bare W(110) against amorphous Si₃N₄ having 4.3 NH₂ and 4.3 NH sites per nm², initial uptake of HfCl4 after the inhibitor HCOOH (100 Pa; a layer with a one-molecule gap in each cell wherever it stays), precursor pressure at the surface 10 Pa / transition-state theory on rev-vdW-DF2//r2SCAN+rVV10 (no better than guessing on published processes) (remark: this method missed its lab check on sticking probabilities; first steps on ideal surfaces, not a film's selectivity; one patch of a glass that a learned potential made; the limits are for a further step that takes 1 s or no time; the slab has a lower form; this approach missed its lab check on selectivity; uptake on Si3N4 is rough; uptake on W(110) is rough) / minimum log10 ratio of the uptake rate on W(110) to that on Si₃N₄ at 150 °C: -12.2 / upper limit of log10 of the uptake rate on W(110) over that on Si₃N₄ at 150 °C: 7.2